Calculated properties

With r²SCAN+rVV10, we obtain for Ge3Se2S (space group P21/m) an average volume per atom of 25.5 Å³ per atom.
With r²SCAN+rVV10, we obtain for Rh2MgSe4 (space group Fd-3m) an average volume per atom of 21.2 Å³ per atom.
With r²SCAN, we obtain for BeNa3F5 (space group I4/mcm) an average volume per atom of 11.0 Å³ per atom.
Calculations on Y2AsBr2 (space group R-3m) with vdW-DF3-opt2 yield an average volume per atom of 27.6 Å³ per atom.
With r²SCAN+rVV10, we obtain for Sn2Ba3S3 (space group I4/mmm) an average volume per atom of 31.9 Å³ per atom.
Calculations on Nb2InO6 (space group P42/mnm) with r²SCAN yield an average volume per atom of 12.1 Å³ per atom.
With r²SCAN, we obtain for CrMoN4 (space group Pmmn) an average volume per atom of 8.6 Å³ per atom.
With GGA-PBEsol, we obtain for Zr4InC3 (space group P63/mmc) an average volume per atom of 15.3 Å³ per atom.